Calculated properties

Within hybrid DFT (HSE06), the (100) Nb2Se surface in C2/m, no. 12 (20.8 Å slab) is found to have an average DOS within approximately ±0.2 eV of the Fermi level of 0.415 states/eV per atom.
the (110) CoGeNb surface in F-43m, no. 216 (10.0 Å slab) was studied in HISS, where its EA equals 4.01 eV.
A 2D sheet of silver(II) hexafluoroantimonate (AgSb2F12) in P-1, no. 2 (N = 2 layers) was studied in HSEsol+SOC, where its calculated energy band gap equals 0.00 eV.
Au5Ga2Pb2 in C2/m, no. 12 was studied in DFT (PBEsol), where its mean atomic volume equals 20.7 A^3/atom.
the (010) TiSi2-type titanium digermanide surface (10.7 Å slab) was studied in WC, where its average DOS within approximately ±0.2 eV of the Fermi level equals 0.523 states/eV per atom.
BaIn2Ir in Cmcm, no. 63 was studied in r2SCAN+SOC, where its average DOS within approximately ±0.2 eV of the Fermi level equals 0.504 states/eV per atom.
Within hybrid DFT (HSE06), Sr substituting for Ba in BaSn3O4 in P-62c (16.7% Sr) is found to have a lattice parameter a of 7.677 Å, a length of lattice vector c of 6.061 Å, an average distance from the dopant site to its 8 nearest neighbors of 2.813 Å and an atomic volume change ΔΩ/Ω_0 of -1.042 %.
Within DFT (r2SCAN), the (100) surface of Cu2InAlS2Se2 in C2 (13.8 Å film) is found to have an EA of 3.79 eV.